DFT results

## ZrVN2 (P3m1), +2% biaxial strain in the (0001) plane, other dimensions held
LDA results
DOS within ~0.4 eV of E_F: 0.639 states/eV per atom

## PdCo6Au2In3 (P3m1, #156)
TASK results
DOS within ~0.4 eV of E_F: 0.669 states/eV per atom
spin polarization near the Fermi level: -65.26 %
highest spin moment of any atom: 2.160 μB

## YPt5 (Cm, #8)
PBEsol results
DOS within ~0.4 eV of E_F: 0.858 states/eV per atom

## Si3C2Sn (P3m1, #156), under 4 GPa pressure
r²SCAN results
DOS within ~0.4 eV of E_F: 0.112 states/eV per atom